Calculated properties

At the r2SCAN-D4/SMD//B3LYP-D4 with no outer waters and a literature proton hydration energy level, the aqueous [WO2F2(OH)2]²⁻/³⁻ couple (remark: the same calculation in ωB97M-V/SMD missed its lab check; the method's mean absolute error on like measurements is 0.26 V) shows a standard electrode potential vs SHE of -2.55 V.